compound & space group & case & functional & computed energy gap [eV] & measured \\
\hline
vanadium telluride VTe$_{2}$ & P6$_{3}$mc, No. 186 & +0.75% biaxial strain in the (0001) plane & r2SCAN+rVV10 & 0.00 & - \\
tin carbide SnC & P3m1, No. 156 & - & GLLB-SC & 1.29 & - \\
La3Si4Sn2 & C2/m & - & WC & 0.00 & - \\
Ga4SbAs3 & Pm & - & evGW@r2SCAN & 0.66 & GaAs0.75Sb0.25 (alloy, F-43m): band gap 1.08 eV (film, 300 K, photoemission) \\
aluminum boride AlB$_{2}$ & P6/mmm, No. 191 & +1% uniaxial strain along [11-20] & HSE06 & 0.00 & - \\
As1 Cs2 F6 Na1 & Fm$\bar{3}$m, No. 225 & - & HSE06 & 5.95 & - \\
chromium boride CrB & P6$_{3}$/mmc, No. 194 & - & PBEsol & 0.00 & CrB (orthorhombic, Bf type, Cmcm): band gap 0 eV (metallic, no gap) \\
P & Immm, No. 71 & at 4 GPa & optB88-vdW & 0.00 & P (black phosphorus, orthorhombic, Cmce) at ambient pressure: band gap 0.34 eV (direct, approximate) \\